Simulation summary

| formula | symmetry | case | method | remark | result |
|---|---|---|---|---|---|
| monoclinic CsK3Au2Sb2 | No. 6 | neutral Au-site vacancy, 32-atom supercell, referenced to the pure elements | GGA-PBEsol | doubtful | defect formation enthalpy ΔH_f 1.15 eV |
| rhombohedral LaPd2Ga | No. 166 | (11-20) surface plane, thickness t = 6.6 Å | r²SCAN+SOC | - | surface energy per unit area 1.17 J/m² |
| K2NiF4-type Ca2SiO4 | - | Si-site Ru, substitution level 1/5 | HSE06 hybrid DFT | - | substitution energy 5.99 eV |
| rhombohedral Ti2V2W3 | No. 166 | (10-11) surface plane, thickness t = 7.5 Å | r2SCAN meta-GGA | - | surface energy per unit area 2.62 J/m² |
| monoclinic Ti3TaNb | No. 12 | (110) surface plane, thickness t = 6.4 Å | SevenNet-l3i5 (machine-learned potential) | - | surface energy per unit area 1.65 J/m² |
| trigonal Ta5VC3 | No. 156 | - | OFR2 | - | near-Fermi-level density of states (DOS, window half-width ≈ 0.4 eV) 0.331 states/eV per atom |
| tetragonal ordered In0.4Ga0.6P | No. 119 | (100) surface plane, thickness t = 4.0 Å | GGA-PBEsol | - | ionization energy 5.29 eV |
| monoclinic Ba2LaTi3O9 | No. 10 | Ti-site Hf (site 2 of 2), substitution level 1/6 | r2SCAN meta-GGA | - | a 5.672 Å; unit cell dimension b 3.999 Å; c-axis lattice parameter 8.958 Å; mean distance between the dopant and its 6 nearest neighbours 2.061 Å; per-atom volume change ΔV/V_0 2.439 % |
| monoclinic In4GaP2As3 | No. 5 | (100) surface plane, thickness t = 14.0 Å | HISS | - | calculated E_g 1.63 eV |
| tetragonal Zr2N | No. 141 | (101) surface plane, thickness t = 8.1 Å | GGA-PBEsol | - | work function Φ 3.05 eV |
| orthorhombic CrCoP | No. 62 | - | HSE06 hybrid DFT | doubtful: it includes the strain energy of another functional's geometry | formation energy per atom -0.39 eV per atom |
| tetragonal Ba2Au4ZnGe3 | No. 115 | - | r²SCAN+SOC | - | formation energy per atom -0.56 eV per atom |
| rhombohedral BaAgZn2 | No. 166 | (11-20) surface plane, thickness t = 4.5 Å | HISS+SOC | - | calculated E_g 0.00 eV |
| tetragonal MgSO4 | No. 141 | (110) surface plane, thickness t = 11.6 Å | DFT-LDA | doubtful: it includes the strain energy of another functional's geometry | surface energy per unit area 0.63 J/m² |
| trigonal Ta3Si5C8 | No. 156 | Ta-site Nb (site 1 of 3), 16.7% Nb-doped | HSE06 hybrid DFT | - | near-Fermi-level density of states (DOS, window half-width ≈ 0.4 eV) 0.233 states/eV per atom |
| rhombohedral Ba2PdCuAl6 | No. 166 | Ba-site La, substitution level 1/8 | GAM | - | near-Fermi-level density of states (DOS, window half-width ≈ 0.4 eV) 0.373 states/eV per atom |